## rock-salt YSe, (001) face, 11.4 Å thick layer
LDA results
work function Φ: 3.26 eV

## tetragonal Pt₂Pd (I4/mmm)
PBEsol+DMFT results
max. long-lived d moment (PM state): 0.086 Bohr magnetons
largest instantaneous d-electron local moment: 0.769 Bohr magnetons
quasiparticle mass renormalisation: 1.042